We ran r²SCAN on a (211)-oriented surface of Ag₂BiZn₂AlTe₂O₁₂ (I4₁/acd) (remark: may be polar) and found that its surface energy γ is 1.10 J/m².